Calculated properties

| formula | space group | functional | magnetic moment per atom [Bohr magnetons per atom] |
|---|---|---|---|
| Al1 As4 Cu1 Si2 | I-4 | r2SCAN meta-GGA | 0.0 |
| Ca1 O4 Zn3 | Pm | r2SCAN meta-GGA | 0.0 |
| Al1 H4 Na1 | I-4 | r2SCAN meta-GGA | 0.0 |
| KC8 | Pmmm | r2SCAN meta-GGA | 0.0 |
| Ag1 Al1 S4 Sn1 | I-4 | r2SCAN+rVV10 | 0.0 |
| Cd1 N1 Ti3 | Pm-3m | r2SCAN meta-GGA | 0.0 |
| Rh3Pb4Sn3 | Im-3m | r2SCAN meta-GGA | 0.0 |
| Ir1 Li2 Sb1 | F-43m | r2SCAN meta-GGA | 0.0 |
| ordered KBr0.5Cl0.5 | R-3m | r2SCAN+rVV10 | 0.0 |
| Ge2 Ni1 Y1 | Immm | r2SCAN meta-GGA | 0.0 |
| Cu1 S1 | P42/mmc | r2SCAN+rVV10 | 0.0 |
| TlF3 | R-3c | r2SCAN meta-GGA | 0.0 |